We ran r2SCAN meta-GGA on the Ni-Pt-Zn compound Ni3PtZn4 (P4/mmm, #123) and found that its formation energy is -0.35 eV/atom.
When V6Ti4TlCsO24 (P2_1, #4) is calculated with r2SCAN+U, the net magnetic moment is 0.00 μB/atom.
We ran r2SCAN meta-GGA on sodium platinum germanide (Na2Pt2Ge) (Immm, #71) and found that its shear modulus is 30 GPa and its Young's modulus is 78 GPa.
When the Th-Pt-Sn compound ThPtSn (F-43m, #216) (temperature: 300) is calculated with Boltzmann equation in r2SCAN, the mean lattice thermal conductivity in r2SCAN at 300 K is 4.1 W/(m K), the lattice thermal conductivity in its worst direction at 300 K by the Boltzmann equation in r2SCAN is 4.10 W/(m K), the ratio of the best direction's lattice thermal conductivity to the worst's at 300 K by the Boltzmann equation in r2SCAN is 1.00, the mean width of the phonons, as a share of their frequency, at 300 K by the Boltzmann equation in r2SCAN is 1.20 % and the share of the lattice thermal conductivity that is tunnelling between modes at 300 K by the Boltzmann equation in r2SCAN is 2.00 %.
When Al2InZnAs3Se (R3m, #160) is calculated with r2SCAN meta-GGA, the electronic permittivity by r2SCAN is 8.58.
When the (100) face of yttrium ruthenium beryllium boride (YRuBeB) (Pna2_1, #33) is calculated with r2SCAN meta-GGA, the surface energy is 2.18 J/m2.
We ran r2SCAN+rVV10 on Sn3SbAs2 (I4/mmm, #139) and found that its density is 6.88 g/cm³, its energy above competing phases is 33 meV/atom, its cohesive energy is 3.26 eV/atom and its states at Fermi level is 0.33 per eV per atom.
We ran r2SCAN meta-GGA on the (10-10) face of Re-Os-Ir compound Re6OsIr (P-6m2, #187) and found that its surface energy is 3.09 J/m2.
We ran r2SCAN+U on spinel Rh2MnO4 (111) (remark: may be polar) and found that its surface energy is 1.64 J/m2.
When the (511) surface of TlVCl6 (C2/c) is calculated with r2SCAN+rVV10, the surface energy is 0.25 J/m2.
When Be7Mg3LiBN8 (P3m1, #156) is calculated with HSE06 hybrid DFT, the net magnetic moment is 0.00 μB/atom.
We ran r2SCAN, from the Fermi surface on YTe3Se (P4/nmm, #129) and found that its mean plasma frequency is 6.28 eV.